Simulation summary

Calculations on Ru₆Ge₂Si (space group P6̄, #174) with DFT (PBEsol) (remark: doubtful) yield a resistivity from phonons at 300 K (in the basal plane) of 291.6 μΩ cm, a resistivity from phonons at 300 K (along c) of 117.0 μΩ cm, an electron-phonon coupling constant λ of 0.858 and an electrons' mean free path at 300 K of 1.312 nm.
With HSE06+D3(BJ), we obtain for ordered Bi₂Se₀.₅S₁.₅Te (space group Pm, #6) an electron effective mass of 0.16 m_e.
With BEEF-vdW, we obtain for K2AlO2F (space group P-3m1) a calculated band gap of 4.2 eV.
With r2SCAN+SOC, we obtain for InNb₃ (space group Pm3̄n, #223) (biaxially strained by +0.5% in the (110) plane) a density of states within about 0.2 eV of the Fermi level of 1.446 states/eV per atom, an energy relative to the unstrained cell of -0.053 meV/atom and a mean in-plane stress, positive in tension of -0.158 GPa.
With AM05, we obtain for RbF₂ (space group I4/mmm, #139) a density of states within about 0.2 eV of the Fermi level of 1.473 states/eV per atom and a mean Fermi velocity of 1.077 10⁵ m/s.
Calculations on CdAgPdHf (space group F4̄3m, #216) with rMS-RPBEl yield a density of states within about 0.2 eV of the Fermi level of 0.618 states/eV per atom and a mean Fermi velocity of 4.812 10⁵ m/s.
Calculations on VGe₂ (space group P6₂22, #180) (fixed TiGe₂ cell) with DFT-LDA yield a density of states within about 0.2 eV of the Fermi level of 0.673 states/eV per atom.
With r2SCAN meta-GGA, we obtain for Sc3GeSe2 (space group Immm) (remark: without LO-TO splitting) a highest zone-center phonon of 256 cm-1.
Calculations on ZnInAlS4 (space group I-4) (+1.5% biaxial strain in the (100) plane) with PET-OMat-S (machine-learned potential) yield a volume of 24 Å³/atom.
With EAM (force field), we obtain for Mo (space group Im3̄m, #229) (+1.5% uniaxial deformation along [001]) an energy relative to the unstrained cell of 3.941 meV/atom and a uniaxial stress, positive in tension of 5.350 GPa.
Calculations on GaAg₂BSSe₃ (space group P1, #1) (biaxially strained by +1% in the (001) plane) with PBEsol+D3(BJ) yield a volume of 20 Å³/atom.
With HSE06 hybrid DFT, we obtain for TiRb₂Cl₄Br₂ (space group I4/mmm, #139) (biaxially strained by +2.4% in the (001) plane) (remark: without LO-TO splitting) a highest zone-center phonon of 332 cm-1.
Calculations on ZnS (space group P6₃mc, #186) (+1% uniaxial deformation along [11̄00]) with Stillinger-Weber (force field) yield an energy relative to the unstrained cell of 0.360 meV/atom and a uniaxial stress, positive in tension of 0.583 GPa.
Calculations on AgLaMgCa (space group P4mm, #99) with HSE06 hybrid DFT yield an elastic constant C33 of 50.52 GPa, an elastic constant C44 of 22.06 GPa, a Poisson's ratio (Hill average) of 0.277, a longitudinal speed of sound in a polycrystal of 3.598 km/s, a transverse speed of sound in a polycrystal of 1.998 km/s and an elastic Debye temperature of 214.7 K.
Calculations on BiCa₂NaO (space group P4/mmm, #123) with mBJ yield a hole mass (harmonic mean over directions) of 0.260 m_e.
Calculations on Y2NiGa (space group P4/mmm) with rMS-RPBEl (remark: doubtful) yield a mean Fermi velocity of 3.870 10⁵ m/s.
With rVV10, we obtain for β-PbO (space group Pbcm) (+1% biaxial strain in the (100) plane) (remark: without LO-TO splitting) a highest zone-center phonon of 392 cm-1.
With DFT (PBEsol), we obtain for Ga₂CuLaAg (space group I4̄m2, #119) (fixed MgLaCuGa₂ cell) a resistivity times mean free path, ρλ (along c) of 10.50 10⁻¹⁶ Ω m².
With HISS, we obtain for Zr2PtH2 (space group I4/mmm) a density of states within about 0.2 eV of the Fermi level of 0.528 states/eV per atom.
With DFT (PBEsol), we obtain for Al₂Pt₂RuCoTi₂ (space group C222, #21) a Poisson's ratio (Hill average) of 0.339, a longitudinal speed of sound in a polycrystal of 5.456 km/s, a transverse speed of sound in a polycrystal of 2.691 km/s and an elastic Debye temperature of 374.5 K.
Calculations on L21 SnCo₂Mn ((001) biaxial strain, ε∥ = +3%, ε⊥ = 0) with r2SCAN meta-GGA yield a lowest optical phonon at the zone centre (negative if imaginary) of 181.0 cm⁻¹.
With MACE-MPA-0 (machine-learned potential), we obtain for AlV₃ (space group P4/mmm, #123) (biaxially strained by -0.8% in the (100) plane) a volume of 14 Å³/atom.
With HLE17, we obtain for ZrSc₂CaO₆ (space group R3, #146) a calculated band gap of 4.6 eV.
With Stillinger-Weber (force field), we obtain for ordered Cd₀.₅Zn₀.₅S (space group P3m1, #156) a volume of 22 Å³/atom.